Simulation summary

Q: What does SOGGA give for C10H22MnN4O16P4 (space group P-1) (at 5 GPa)?
A: The maximum site-projected spin moment is 4.485 Bohr magnetons.

Task: estimate the GGA-PBEsol result for Pb2Cd2SnS5 (space group I4mm) (biaxial ε∥ = -0.5%, (110) plane).
Answer: mean atomic volume 23 Å^3/atom

Q: What does GGA-PBEsol give for Ag9Cu3Sn4 (space group Pm) (-3% biaxial strain in the (010) plane)?
A: The theoretical VBM–CBM gap is 0.0 eV.

Task: estimate the r²SCAN result for AgCdAlTe3 (space group Cm).
Answer: theoretical VBM–CBM gap 0.9 eV

Task: estimate the GLLB-SC result for cubic perovskite CaSnO3.
Answer: theoretical minimum direct band gap 4.996 eV

Task: estimate the GGA-PBEsol result for TaCu (space group Pm-3m).
Answer: polycrystalline Poisson's ratio ν (Hill average) 0.410

Q: What does r²SCAN give for Ga2S3 (space group Cm) (uniaxially strained by -0.8% along [001]) (remark: doubtful)?
A: The hole effective mass (harmonic mean over directions) is 1.114 m_0.

As measured, Bi2Se3 (tetradymite, R-3m) has a band gap of 0.27 eV (298 K).
Q: What does CAM-B3LYP give for Bi2Se3 (space group Pccn)?
A: The theoretical minimum direct band gap is 4.286 eV.